Formula & Theory & Remark & Result \\
\hline
gas-phase reaction GeI4 + H2S → GeI3(SH) + HI & ωB97M(2)//PBE0-D3(BJ) & not checked against measurements & enthalpy of reaction at 298 K 32.6 kJ/mol \\
gas-phase protolysis WH2Cp2 + HCl → WH2CpCl + CpH & PW6B95-D3(BJ)//ωB97X-D3(BJ) & the same calculation in ωB97M-V missed its lab check on transition metals' reaction enthalpies & ΔH_rxn at 298 K 124.8 kJ/mol \\
gas-phase reaction SiH3(GeH3) → SiH2 + GeH4 & PBE0-D3(BJ) & - & enthalpy of reaction at 298 K 257.5 kJ/mol; entropy of reaction at 298 K and 1 bar 133 J/(mol K) \\
the gas-phase reaction CH2CCHC(CH2)OH → CH2CCHC(CH2)O + H & optB88-vdW//PBE0-D3(BJ) & not checked against measurements & enthalpy of reaction at 298 K 340.6 kJ/mol \\
the gas-phase reaction AlMe3 + HF → AlMe2F + CH4 & r2SCAN-D4//PBE0-D3(BJ) & - & enthalpy of reaction at 298 K -201.0 kJ/mol \\
gas-phase oxidative addition Rh(MeCp) + H2O → RhH(MeCp)(OH) & r2SCAN-D4//ωB97X-D3(BJ) & the same calculation in ωB97M-V missed its lab check on transition metals' reaction enthalpies & ΔH_rxn at 298 K -164.4 kJ/mol \\
the gas-phase protolysis RhCl(CO)2 + CH3OH → Rh(CH3O)(CO)2 + HCl & r2SCAN-D4//ωB97X-D3(BJ) & the same calculation in ωB97M-V missed its lab check on transition metals' reaction enthalpies & ΔH_rxn at 298 K 64.5 kJ/mol \\
gas-phase reaction YMe3 + NH3 → YMe2(NH2) + CH4 & r2SCAN-D4//PBE0-D3(BJ) & not checked against measurements & enthalpy of reaction at 298 K -123.7 kJ/mol \\